First-principles data

HSE06 run on InGa3AlP5 in Imm2 finished: lattice parameter along the a axis = 3.923 Å, unit cell dimension b = 3.924 Å, unit-cell parameter c = 27.83 Å
r²SCAN+rVV10 run on Ca2MnBr6 in C2/m, No. 12, nanosheet, layer number N = 1 finished: harmonic average of the effective mass of holes over crystal directions = 1.190 m_e, maximum local spin moment = 4.623 Bohr magnetons
rVV10 run on IrPt2S6 in C2/m, No. 12 (remark: without LO-TO splitting) finished: highest Γ-point phonon frequency = 336 cm^-1
BEEF-vdW run on La4Pd2Sn5 in C2/m, Y substituting for La (15-fold site), 1 in 12 finished: density of states within about 0.4 eV of the Fermi energy = 0.566 states/eV per atom
r2SCAN run on VCrIr6 in P-6m2, Pd substituting for Ir (site 2 of 2), 1 in 18 finished: substitutional energy = 0.79 eV
MACE-MPA-0 (machine-learned potential) run on BaMg2Ag4 in I4/mmm, No. 139, neutral magnesium on the silver site, 28-atom supercell, referenced to the pure elements finished: E_f = 0.24 eV
HSE06 run on NaPSe3 in C2/m, No. 12, (010) face, t_film = 11.5 Å finished: electron affinity = 2.96 eV
r2SCAN run on SrPbCa2Zn2S6 in Amm2, No. 38 finished: ΔEf = -1.59 eV/atom
r2SCAN run on PdAuCuSn2 in P3m1, No. 156 finished: lattice parameter along the a axis = 4.422 Å, unit-cell parameter c = 5.569 Å, theoretical density = 10.64 g/cc, mean NN distance = 2.682 Å, minimum distance between any two atoms = 2.600 Å
vdW-DF-cx run on IrPt8 in I4/mmm, No. 139, (100) face, t_film = 8.3 Å finished: vacuum work function = 5.60 eV
r2SCAN run on NbGe2 in P6422, (0001) surface, 6.8 Å film finished: mean NN distance = 2.658 Å, film thickness t from the outermost nuclear positions = 4.784 Å, minimum distance between any two atoms = 2.595 Å
M06-HF run on Ba2MgF6 in P-3m1, No. 164 finished: calculated maximum bandgap in the neighbourhood of the Fermi energy = 17.63 eV, calculated E_LUMO − E_HOMO = 17.63 eV
r2SCAN run on FrNa2SbS4 in I-42m, (100) surface, 7.3 Å film finished: E_vac − E_VBM = 6.03 eV
PBEsol+DMFT run on L21 TiFe2Ga finished: largest persistent d-electron local moment in the paramagnet = 0.589 Bohr magnetons, largest instantaneous d-shell magnetic moment = 1.853 Bohr magnetons, quasiparticle mass enhancement = 1.711
r²SCAN+SOC run on Sr2PtZn3Ga4 in P-4m2, No. 115, neutral gallium-site vacancy (site 1 of 3), simulation box of 30 atoms finished: density of states within about 0.4 eV of the Fermi energy = 0.416 states/eV per atom
SG4 run on Ag4ZnIn2 in C2/m, No. 12, (001) face, t_film = 14.6 Å finished: vacuum work function = 3.91 eV
PBEsol run on Ni3Sb2As2 in P2_1/c, No. 14 finished: density of states within about 0.4 eV of the Fermi energy = 0.510 states/eV per atom, Voigt–Reuss–Hill shear modulus = 44.59 GPa, aggregate Young's modulus Y (VRH) = 118.9 GPa, ν (Hill average) = 0.333, longitudinal sound speed in the polycrystalline material = 4.695 km s⁻¹, polycrystalline transverse sound velocity = 2.350 km s⁻¹
MS-PBEl run on ZrCrGe in P-62m finished: density of states within about 0.2 eV of the Fermi energy = 0.429 states/eV per atom, near-EF spin polarization = 4.20 %, maximum local spin moment = 2.201 Bohr magnetons
vdW-DF-C09 run on HfNi2As2 in P-3m1, No. 164, (11-20) face, t_film = 7.9 Å finished: vacuum work function = 4.46 eV
rVV10+SOC run on CoCu4, slab model of the (0001) surface, ~10 Å thick ({111} of the parent cubic lattice), outermost Cu replaced by Ru finished: magnetization M = 0.43 μB/atom
MACE-MPA-0 (machine-learned potential) run on Pu4Se3S in Pm-3m, No. 221 finished: polycrystalline transverse sound velocity = 1.976 km s⁻¹, Debye temperature from elastic wave velocities = 224.6 K
r2SCAN run on Ta3Pd in Cmmm, No. 65, (100) face, t_film = 10.3 Å finished: mean NN distance = 2.706 Å, film thickness t from the outermost nuclear positions = 8.761 Å, minimum distance between any two atoms = 2.630 Å
DD-RSH-CAM run on Sr2MgPoO6 in C2/m, No. 12, neutral polonium on the strontium site, simulation box of 30 atoms (remark: doubtful) finished: calculated maximum bandgap in the neighbourhood of the Fermi energy = 2.604 eV
MACE-MPA-0 (machine-learned potential) run on Sc2BiO2 in I4/mmm, No. 139, (101) face, t_film = 10.5 Å finished: γ_surf = 0.61 J m⁻²
r²SCAN+SOC run on Au2CuZn4 in R-3m, neutral Cu-on-Zn antisite (13-fold site), 28-atom cell (remark: doubtful) finished: density of states within about 0.4 eV of the Fermi energy = 0.235 states/eV per atom
MACE-MPA-0 (machine-learned potential) run on Sc5PtNi4 in P4/mmm, No. 123, (110) face, t_film = 8.9 Å finished: γ_surf = 1.09 J m⁻²
MVS run on YPd2Ga in Pnma, No. 62, (100) face, t_film = 10.9 Å finished: vacuum work function = 4.29 eV
LDA run on AgCu3 in P4/nmm (remark: doubtful: it includes the strain energy of another functional's geometry) finished: ΔEf = 0.08 eV/atom
HSE06 run on Sr2IrZn in R3m finished: calculated bandgap = 0.00 eV
HSE06 run on MoRh2 in Pnma, No. 62, (001) face, t_film = 4.1 Å finished: density of states within about 0.2 eV of the Fermi energy = 0.674 states/eV per atom
PBEsol run on Ba5SnGe2 in Fmmm, Ca substituting for Ba (14-fold site), 1 in 20 finished: substitutional energy = -0.05 eV
r2SCAN run on CsCu3S2 in P-3m1, No. 164, arsenic-for-sulfur substitution, on 1 of 12 sublattice sites finished: substitutional energy = 2.29 eV